With AM05, we obtain for NbW2Mo5 in I4/mmm, no. 139 a density of states within about 0.4 eV of the Fermi energy of 0.509 states/eV per atom.
Calculations on neutral vanadium on the Sb site in SbVO4 in I41md, no. 109 (24-atom cell) with PBEsol yield a density of states within about 0.4 eV of the Fermi energy of 0.399 states/eV per atom, a spin polarisation in the vicinity of the Fermi level of 88.31 %, a total magnetization of the cell of 7.94 μ_B and a maximum local spin moment of 1.386 μ_B.
With GFN1-xTB (tight binding), we obtain for Al_Ge (site 3 of 4) in Ge4C in R-3m, no. 166 (1 in 24) a density of states within about 0.4 eV of the Fermi energy of 0.105 states/eV per atom.
Calculations on a neutral O interstitial in V3Cr5 in P4/mmm (32-atom cell) with MS-PBEl yield a density of states within about 0.4 eV of the Fermi energy of 0.630 states/eV per atom.
Calculations on Zr_Hf in HfPd2Cu in Pmmn, no. 59 (1 in 8) with r²SCAN yield a density of states within about 0.4 eV of the Fermi energy of 0.391 states/eV per atom.
With HSE06, we obtain for In3Al2As5 in C2/m, no. 12 a density of states within about 0.4 eV of the Fermi energy of 0.371 states/eV per atom.
Calculations on Ti2Pt2Pd in P4/mbm, no. 127 with HSE06 yield a density of states within about 0.4 eV of the Fermi energy of 0.348 states/eV per atom.
With mBEEF, we obtain for Sn_Si in CaPtSi in P213, no. 198 (1 in 16) a density of states within about 0.4 eV of the Fermi energy of 0.290 states/eV per atom.
Calculations on Nb5C4N in R-3m, no. 166 with r2SCAN+rVV10 yield a density of states within about 0.4 eV of the Fermi energy of 0.371 states/eV per atom.
Calculations on a neutral Pt vacancy (site 1 of 4) in WPt9Cu2 in P4/mmm (48-atom cell) with HSE06 yield a density of states within about 0.4 eV of the Fermi energy of 0.623 states/eV per atom.
Calculations on Ti3SnC in Pm-3m, no. 221 with LDA yield a density of states within about 0.4 eV of the Fermi energy of 1.098 states/eV per atom.
With HSE06, we obtain for Mg14AlSn in P312 a density of states within about 0.4 eV of the Fermi energy of 0.389 states/eV per atom.
With SCAN+rVV10, we obtain for Zr6MnSi2 in P31m, no. 157 a density of states within about 0.4 eV of the Fermi energy of 1.026 states/eV per atom.
With LDA, we obtain for Bi_Fe in L12 Fe3Ge (16.7% Bi) a density of states within about 0.4 eV of the Fermi energy of 1.042 states/eV per atom, a spin polarisation in the vicinity of the Fermi level of -56.97 %, a total magnetization of the cell of 12.26 μ_B and a maximum local spin moment of 2.781 μ_B.
Calculations on Ru_Rh in Hf2Ti3Rh in R-3m, no. 166 (1 in 4) with HSE06 yield a density of states within about 0.4 eV of the Fermi energy of 1.010 states/eV per atom.
Calculations on Zn substituting for Pt in Ti3Rh2Pt2 in C2/m (1 in 8) with HSE06 yield a density of states within about 0.4 eV of the Fermi energy of 0.449 states/eV per atom.